Crystal, Symmetry, System, Theory, Remark, Result
(100) cubic VNbPbBaO6 surface, F-43m, -, DFT-r2SCAN, -, surface formation energy 0.99 J m⁻²
triclinic trizinc diarsenide (Zn3As2), P-1, -, DFT-r2SCAN, -, total magnetic moment per atom 0.00 μB/atom
monoclinic As2SO8, Cc, -, r²SCAN+rVV10, -, formation energy per atom -1.17 eV/atom
tetragonal silicon dioxide (SiO2), P4_2/n, -, DFT-r2SCAN, -, total magnetic moment per atom 0.00 μB/atom
MgAgAs-type PtLuSb, -, -, DFT-r2SCAN, -, ρ 11.93 g/cm^3; energy relative to competing phases -215 meV per atom; atomisation energy per atom 5.50 eV/atom
orthorhombic MgKBr3, Pnma, -, r²SCAN+rVV10, -, average volume per atom 27.8 Å³ per atom
6H delafossite AgCoO2, P63/mmc, -, Boltzmann equation in r²SCAN+U, -, "wave-like tunneling fraction of the lattice thermal conductivity at 300 K from the Boltzmann transport equation with r2SCAN+U 2.56 %; mean phonon Γ/ω at 300 K (r2SCAN+U BTE) 0.38 %; κ_l,avg at T = 300 K from r²SCAN+U 79.3 W/(m·K)"
triclinic BeErRbCl6, P1, no spin, r²SCAN+rVV10, 4f levels left out, theoretical band gap 5.48 eV
Tb2MnVO8, I-4m2, (100) surface, r²SCAN+rVV10, 4f levels left out, ionization energy 6.23 eV
(001) orthorhombic Sc2TmLaO6 surface, Pmc2_1, -, DFT-r2SCAN, -, surface formation energy 1.34 J m⁻²
tetragonal AuY10P5S4, P4/mmm, -, DFT-r2SCAN, -, mean interband contribution to Im ε between 800 and 2500 nm 14.9; average C_abs/V of a small sphere in water (λ = 700–1350 nm) 19.9 μm² per μm³; average C_abs/V of a small sphere in water (λ = 400–700 nm) 17.0 μm² per μm³
orthorhombic AuCs3Br, Ama2, -, rev-vdW-DF2, -, average volume per atom 58.1 Å³ per atom